Computed values

Within MACE-MPA-0 (machine-learned potential), neutral copper on the iridium site in tetragonal IrCuAl₄ (I422, #97) (24-atom supercell, referenced to the pure elements) is found to have a formation energy of 1.94 eV.
A neutral cesium-site vacancy in perovskite cesium cadmium fluoride (40-atom supercell, referenced to the pure elements) was studied in PBEsol (remark: doubtful: it includes the strain energy of another functional's geometry), where its formation energy equals 6.08 eV.
Within LDA, orthorhombic In₃AlTe₄ (Cmcm, #63) (remark: doubtful: it includes the strain energy of another functional's geometry) is found to have a formation energy of -0.25 eV/atom.
cubic Fe (iron) (Fm3̄m, #225) was studied in LDA (remark: doubtful), where its density of states within about 0.4 eV of the Fermi level equals 1.631 states/eV per atom.
Within PET-OMAD-S (machine-learned potential), a neutral selenium self-interstitial in monoclinic WMoSe₄ (C2/m, #12) (24-atom supercell, referenced to the pure elements) (remark: doubtful: it includes the strain energy of another functional's geometry) is found to have a formation energy of 2.52 eV.
The (110) surface plane of double perovskite Cs₂AgInF₆ (Fm3̄m, #225) (d_slab = 6.4 Å) was studied in PBEsol, where its mean distance to the nearest neighbour equals 2.278 Å, its distance between the film's outermost nuclei equals 5.628 Å and its shortest distance between two atoms equals 2.017 Å.
Within LDA, the (112̄0) surface plane of rhombohedral BaHfO₂ (R3m, #160) (d_slab = 5.5 Å) is found to have an ionization energy of 1.86 eV.
Within PBE+D3(BJ), Janus SnSSe (P3m1, #156) is found to have a hole mass (harmonic mean over directions) of 0.707 m_e.